First-principles data

LiSiON (space group Pmn21) by r2SCAN -> E_form -2.00 eV per atom
Rh6BeAs4 (space group P-6m2) by r2SCAN -> E_form -0.47 eV per atom
Al₂ReO₃C₃N₃ (space group R3) by r2SCAN -> E_form -0.79 eV per atom
Pd₄Co₅H (space group I4/mmm) by r2SCAN -> E_form 0.05 eV per atom